When dissociative ionization of gaseous SnH2(NH2)2 into SnH(NH2)2 + H⁺ + 2 e⁻ by electron impact is calculated with B2GP-PLYP-D3(BJ)//ωB97X-D3(BJ) (remark: not checked against measurements), the Eth (thermochemical, 0 K) is 16.53 eV. When the gas-phase ion-pair formation e⁻ + BH3(NH3) → BH2(NH3)⁺ + H⁻ + e⁻ is calculated with B2GP-PLYP-D3(BJ)//ωB97X-D3(BJ) (remark: not checked against measurements), the Eth (thermochemical, 0 K) is 9.30 eV.